First-principles data

Within r²SCAN, an In atom (bonded to 4 O; 3.97 Å from the defect) at interstitial H (charge -1; as H on metal; nearest metals Zn at 1.8 Å, In at 1.8 Å, Ga at 2.3 Å, Zn at 2.6 Å and In at 3.5 Å) in amorphous InGaZnO_x (In/Ga/Zn molar ratio 3/1/2) (remark: such values missed their lab check, which had only other elements; a learned potential made the glass; usually not the lowest form at this charge) is found to have a ¹¹⁵In C_Q of -358 MHz and a quadrupole asymmetry parameter η of 0.42.